Calculated properties

Crystal  Space group  Theory  net magnetic moment μ [μB per atom]
NbV2Te6  C2/m, monoclinic  r2SCAN+rVV10  0.0
Ti5VPt2  P-4m2  r2SCAN meta-GGA  0.0
Ba5Pt  Pmma, orthorhombic  r2SCAN meta-GGA  0.1
K2IrS2  Immm  r2SCAN meta-GGA  0.0
FeScTeO6  P42nm, tetragonal  r2SCAN+U  0.0
Ba5Ru3O12  Pnma, orthorhombic  r2SCAN meta-GGA  0.0
BiCuF6  Fm-3m, cubic  r2SCAN meta-GGA  0.0
La2ScCrS6  P21/c, monoclinic  r2SCAN meta-GGA  0.0